DFT results

Zn2InAl3O8 (space group R-3m) by HISS → calculated widest DOS gap near the Fermi level EF 5.651 eV, calculated energy gap between occupied and unoccupied states 5.651 eV